compound; symmetry; system; method; remark; result
AlFe6Ge; P4/mmm, #123; -; r2SCAN; -; V/N 12 Å³ per atom
Ga2SSeTe2Zn; P1, #1; -3% biaxial strain parallel to (100), zero out-of-plane strain; PBEsol; without LO-TO splitting; highest phonon wavenumber at q = 0 (without LO–TO splitting) 336 cm⁻¹
Cu2Ag3; C2/m; -; MACE-MPA-0 (machine-learned potential); -; lowest q = 0 optical phonon frequency ν_opt (minus sign if imaginary) 87.24 cm⁻¹
Al2Ga3Sc; P-3m1, #164; -; LDA+SOC; -; density of electronic states g(E) within roughly 0.2 eV on either side of the Fermi level 0.235 states/eV per atom
Al3GaN5Y; Imm2, #44; biaxially strained by +0.5% in the (100) plane; HSE06; -; theoretical lowest direct bandgap 3.255 eV
Pb4Se5Sn; C2/m, #12; -; PET-MAD-S 1.6 (machine-learned potential); -; V/N 29 Å³ per atom
TlBiF4; R-3m; -; WC; -; theoretical band-gap energy 3.7 eV
AgMg2Pd; Fm-3m, #225; -; r2SCAN+rVV10; -; ΔEf -0.4 eV/atom
Cl6STl2; Fm-3m, #225; -; HSE06; -; theoretical lowest direct bandgap 2.981 eV
F6OsRb; R-3m, #166; -; HSE06; doubtful; ΔEf -2.3 eV/atom
AuMgPd; I4mm, #107; -; SevenNet-l3i5 (machine-learned potential); doubtful: the cell is unstable against strain in DFT; "single-crystal elastic constant C11 85.81 GPa; single-crystal elastic constant C12 94.61 GPa; single-crystal elastic constant C13 90.60 GPa; single-crystal elastic constant C33 137.3 GPa; single-crystal elastic constant C44 38.26 GPa"
O2Te; C2, #5; biaxially strained by +3% in the (100) plane; PET-OMAD-S+D3(BJ) (machine-learned potential); doubtful: it relaxed to a cell whose proportions differ from the given one's by over 8%; "elastic strain energy 6.219 meV/atom; mean in-plane stress (negative in compression) 2.255 GPa"